DFT results

As_Ge in Ge (at the measured lattice, charge +1, atom: Ge with 3 Ge at 2.45 to 2.46 Å and 1 As at 2.49 Å, 2.5 Å from the defect) was studied in r2SCAN, where its Ge Bader charge q (ground state) equals 0.11 e and its Δq_Bader(Ge) relative to the pristine bulk equals 0.11 e.